alpha-germanium telluride (space group R3m, no. 160), Mn replacing Ge | r²SCAN+rVV10 | r_min(Mn–Te), charge state q = 0 2.86 Å | Δr(Mn) from the lattice site, q = 0 0.15 Å